compound  theory  result
InP/GaAs0.4375Sb0.5625 on InP(001)  HSE06 with spin–orbit coupling  electron barrier from the first layer into the second 0.180 eV; hole barrier from the first layer into the second -0.872 eV; calculated first layer's gap 1.38 eV; calculated second layer's gap 0.693 eV
β-Al0.25In0.25Ga1.5O3/β-Al0.25In0.5Ga1.25O3 on β-Al0.25In0.5Ga1.25O3(−201)  a dielectric-dependent hybrid with spin–orbit coupling  electron barrier from the first layer into the second 0.0178 eV; calculated first layer's gap 4.72 eV; calculated second layer's gap 4.55 eV